Calculated properties

r2SCAN run on tetragonal MgPd4Cu3(001) (space group P4/mmm), terminated by 2 Cu, with 2 Pd beneath and, on the other side, terminated by 2 Pd, with MgCu beneath finished: averaged surface energy E_surf = 1.85 J/m2, mean direction-averaged surface stress (tensile positive) = 1.4 N/m